First-principles data

- amorphous In-Zn oxide (In:Zn = 1:5), H atom (neighbours Zn at 1.63 Å (which has 3 O), Zn at 1.67 Å (3 O); nearest O at 2.57 and 2.85 Å) at interstitial H (charge -1; as H on metal; nearest metals Zn at 1.6 Å, Zn at 1.7 Å, Zn at 2.9 Å, Zn at 3.2 Å and Zn at 3.2 Å): r2SCAN meta-GGA (remark: such values missed their lab check, which had only other elements; a learned potential made the glass; usually not the lowest form at this charge; includes a lasting rearrangement of the glass; the sign means little, as η is near 1) C_Q(²H) 0.050 MHz, quadrupolar asymmetry parameter ηQ 0.94
- Ge, Bi_Ge-S_Ge associate, at the measured lattice, charge 0, spin 1/2, about Cs symmetry, nucleus: Ge with 3 Ge at 2.44 to 2.47 Å and 1 S at 2.67 Å, with the most spin: DD-PBE0 on HSE06 geometries (remark: this charge is never the stable one; sensitive to the k-mesh; the isotropic part lacks core polarization) ⁷³Ge isotropic HF parameter a -194 MHz, ⁷³Ge anisotropic hf coupling A_aniso (A∥ = A_iso + 2A_aniso) -13.2 MHz
- indium zinc oxide (amorphous, 1 In per 1 Zn), O atom (bonded to 2 In and 1 Zn; 2.92 Å from the defect) at an O vacancy holding one H (charge +1; as H on metal; the missing O was bonded to 2 In and 2 Zn; nearest metals Zn at 1.9 Å, In at 2.1 Å, In at 2.2 Å, Zn at 2.3 Å and Zn at 3.0 Å): r2SCAN meta-GGA (remark: not checked against measurements; a learned potential made the glass; without the cell's charged background, about 0.2 eV higher per unit of positive charge; with the core hole its sign may differ) initial-state contribution to the O 1s binding energy shift from the average over O atoms in the defect-free film -0.16 eV, initial-state O 1s core-level binding energy shift relative to the same atom in the defect-free structure -0.01 eV
- bare SrO-terminated tetragonal SrTiO₃(001) after adsorption of 7.4 HF per nm², 1.21 nm² supercell: r2SCAN+rVV10 (remark: a rebuilt layer, which a real surface needn't reach) valence band maximum of the slab's upper half relative to vacuum -6.38 eV, local LUMO energy in the slab's upper half (vacuum level as zero) -3.91 eV